amorphous SiO2 with 4.1 OH/nm², tricarbonyl(trimethylenemethane)ruthenium adsorbed on a full inhibitor layer of (3-aminopropyl)triethoxysilane (bound by APTES + H* → SiC7H18NO2* + C2H6O; 1.4 per nm²), 1.45 nm² cell by transition-state theory on optB88-vdW//r2SCAN+rVV10 (remark: not checked against measurements; one patch of a glass that a learned potential made; the slab has a lower form; with estimated vibrations) -> Arrhenius activation energy of molecular desorption at 250 °C 0.71 eV, log10 of the rate coefficient for molecular desorption in s⁻¹ at 150 °C 9.0, log10 of the rate coefficient for molecular desorption in s⁻¹ at 250 °C 10.7, log10 of the rate coefficient for molecular desorption in s⁻¹ at 350 °C 11.8